First-principles data

| Compound | Space group | System | Functional | Remark | Result |
|---|---|---|---|---|---|
| orthorhombic LaPdIn2 | Cmmm | keeping the LaNiIn2 lattice | PBEsol | - | ⟨dNN⟩ 2.762 Å; average nearest-neighbor distance at the 6-coordinate Pd site 2.661 Å |
| Nb2VN3 | C2/m | +3% biaxial strain in the (001) plane, other dimensions held | r²SCAN | - | ⟨dNN⟩ 2.152 Å; shortest Nb–neighbor distance in the first coordination shell 2.108 Å; longest Nb–neighbour distance in the first coordination sphere 2.255 Å |
| A15 Nb3Au | - | keeping the Nb3Rh lattice | PBEsol | - | ⟨dNN⟩ 2.628 Å; average nearest-neighbor distance at the 12-coordinate Au site 2.854 Å |
| monoclinic HfZr2TiN4 | C2/m | uniaxially strained by +2% along [001], zero transverse strain | r²SCAN | - | ⟨dNN⟩ 2.229 Å; shortest Hf–neighbor distance in the first coordination shell 2.223 Å; longest Hf–neighbour distance in the first coordination sphere 2.236 Å |
| tetragonal RuNiAl3 | I4mm | under biaxial strain of +2% in the (110) plane, other dimensions fixed | PBE | - | ⟨dNN⟩ 2.540 Å; shortest Ru–neighbor distance in the first coordination shell 2.534 Å; longest Ru–neighbour distance in the first coordination sphere 3.117 Å |
| tetragonal Hf2ZrNb2N5 | I4mm | under biaxial strain of +1.6% in the (100) plane, other dimensions fixed | PBE | - | ⟨dNN⟩ 2.255 Å; shortest N–neighbor distance in the first coordination shell 2.233 Å; longest N–neighbour distance in the first coordination sphere 2.395 Å |
| LaY3O6 | Cm | +1.6% uniaxial strain along [001], other dimensions held | PBEsol | - | ⟨dNN⟩ 2.262 Å; shortest La–neighbor distance in the first coordination shell 2.330 Å; longest La–neighbour distance in the first coordination sphere 2.796 Å |
| 1T-SnSe2 | P-3m1 | +3% biaxial strain in the (0001) plane, other dimensions held | PBE+D3(BJ) | - | ⟨dNN⟩ 2.768 Å; shortest Se–neighbor distance in the first coordination shell 2.768 Å; longest Se–neighbour distance in the first coordination sphere 2.768 Å |
| tetragonal GeSi7 | I-42m | keeping the SnSi7 lattice | PBE | - | ⟨dNN⟩ 2.419 Å; average nearest-neighbor distance at the 4-coordinate Ge site 2.465 Å |
| InAl2N3 | P3m1 | -4.5% biaxial strain in the (0001) plane, other dimensions held | PBEsol | - | ⟨dNN⟩ 1.879 Å; shortest In–neighbor distance in the first coordination shell 2.041 Å; longest In–neighbour distance in the first coordination sphere 2.116 Å |
| TaInSe2 | P-6m2 | +1.5% shear strain between [0001] and [1-100] | PBEsol | - | ⟨dNN⟩ 2.664 Å; shortest Ta–neighbor distance in the first coordination shell 2.572 Å; longest Ta–neighbour distance in the first coordination sphere 2.572 Å |
| orthorhombic HfTiN2 | Pmmn | +3.6% shear deformation between [010] and [001] | PBE | - | ⟨dNN⟩ 2.154 Å; shortest N–neighbor distance in the first coordination shell 2.119 Å; longest N–neighbour distance in the first coordination sphere 2.266 Å |
| fcc Rh | - | - | PBEsol | doubtful | ⟨dNN⟩ 2.672 Å; average nearest-neighbor distance at the 12-coordinate Rh site 2.672 Å |
| orthorhombic ZrSi | Cmmm | keeping the TiSi lattice | PBE | - | ⟨dNN⟩ 2.633 Å; average nearest-neighbor distance at the 12-coordinate Zr site 2.754 Å |
| tetragonal HfSi5N8 | I-4 | uniaxially strained by +1.6% along [001], zero transverse strain | PBEsol | - | ⟨dNN⟩ 1.766 Å; shortest N–neighbor distance in the first coordination shell 1.718 Å; longest N–neighbour distance in the first coordination sphere 1.819 Å |
| orthorhombic Ag5NiSn2 | Pmmn | under biaxial strain of +1.6% in the (100) plane, other dimensions fixed | PBEsol | - | ⟨dNN⟩ 2.827 Å; shortest Ag–neighbor distance in the first coordination shell 2.805 Å; longest Ag–neighbour distance in the first coordination sphere 3.160 Å |
| AlNbAs2Br2 | - | two-dimensional structure, biaxially strained in plane by -1.6% | PBEsol | - | ⟨dNN⟩ 2.513 Å; thickness between the outermost atoms 3.381 Å; shortest Br–neighbor distance in the first coordination shell 2.598 Å; longest Br–neighbour distance in the first coordination sphere 2.741 Å |
| Bi2Sb2Se3Te3 | Pm | +1.5% shear strain between [100] and [010] | PBE+D3(BJ) | - | ⟨dNN⟩ 2.942 Å; shortest Te–neighbor distance in the first coordination shell 2.972 Å; longest Te–neighbour distance in the first coordination sphere 3.217 Å |
| monoclinic GeSiO2S2 | C2 | +0.75% shear deformation between [010] and [100] | PBEsol | - | ⟨dNN⟩ 1.856 Å; shortest Ge–neighbor distance in the first coordination shell 1.749 Å; longest Ge–neighbour distance in the first coordination sphere 2.233 Å |
| tetragonal NaAlTe2 | I4/mcm | uniaxially strained by +4.5% along [100], zero transverse strain | PBEsol | - | ⟨dNN⟩ 2.836 Å; shortest Te–neighbor distance in the first coordination shell 2.652 Å; longest Te–neighbour distance in the first coordination sphere 2.652 Å |
| trigonal AgIn | P3m1 | under biaxial strain of +2.4% in the (0001) plane, other dimensions fixed | r²SCAN | - | ⟨dNN⟩ 2.959 Å; shortest In–neighbor distance in the first coordination shell 2.980 Å; longest In–neighbour distance in the first coordination sphere 3.297 Å |
| triclinic LaZrC4 | P-1 | keeping the CaZrC4 lattice | PBEsol | - | ⟨dNN⟩ 1.664 Å; average nearest-neighbor distance at the 10-coordinate La site 2.686 Å |
| ZnGeN2 | Pna21 | on the lattice of ZnSiN2 | PBEsol | - | ⟨dNN⟩ 1.845 Å; average nearest-neighbor distance at the 4-coordinate Ge site 1.815 Å |
| orthorhombic W3Ru2Al3 | Pmm2 | keeping the Ti3Ru2Al3 lattice | PBE | - | ⟨dNN⟩ 2.665 Å; average nearest-neighbor distance at the 14-coordinate W site 2.878 Å |
| rhombohedral RuFe3C4 | R3 | +1.12% shear deformation between [11-20] and [1-100] | PBEsol | - | ⟨dNN⟩ 1.890 Å; shortest C–neighbor distance in the first coordination shell 1.875 Å; longest C–neighbour distance in the first coordination sphere 2.021 Å |
| monoclinic Sn5GeSi10 | P2 | under biaxial strain of +2% in the (100) plane, other dimensions fixed | r²SCAN | - | ⟨dNN⟩ 2.494 Å; shortest Sn–neighbor distance in the first coordination shell 2.599 Å; longest Sn–neighbour distance in the first coordination sphere 2.753 Å |
| tetragonal Ba2ZrSnO6 | P4/mmm | keeping the Sr2ZrSnO6 lattice | PBEsol | - | ⟨dNN⟩ 2.212 Å; average nearest-neighbor distance at the 12-coordinate Ba site 2.898 Å |
| tetragonal SrAgMnAs2 | I-4m2 | keeping the SrCuMnAs2 lattice | r²SCAN | - | ⟨dNN⟩ 2.716 Å; average nearest-neighbor distance at the 4-coordinate Ag site 2.581 Å |
| orthorhombic GaAlP2 | Pmc21 | +3.38% shear deformation between [010] and [001] | PBE | - | ⟨dNN⟩ 2.375 Å; shortest Ga–neighbor distance in the first coordination shell 2.374 Å; longest Ga–neighbour distance in the first coordination sphere 2.395 Å |
| cubic Mg4Al6O12S | I-43m | keeping the Cd4Al6O12S lattice | PBE | - | ⟨dNN⟩ 1.897 Å; average nearest-neighbor distance at the 3-coordinate Mg site 2.083 Å |
| hexagonal MnVN2Br2 | P-6m2 | under biaxial strain of +1.5% in the (0001) plane, other dimensions fixed | rev-vdW-DF2 | - | ⟨dNN⟩ 2.133 Å; shortest Br–neighbor distance in the first coordination shell 2.617 Å; longest Br–neighbour distance in the first coordination sphere 2.617 Å |
| tetragonal BaPbSn2O6 | P4/mmm | +2.4% shear deformation between [100] and [001] | PBEsol | - | ⟨dNN⟩ 2.211 Å; shortest Ba–neighbor distance in the first coordination shell 2.897 Å; longest Ba–neighbour distance in the first coordination sphere 2.940 Å |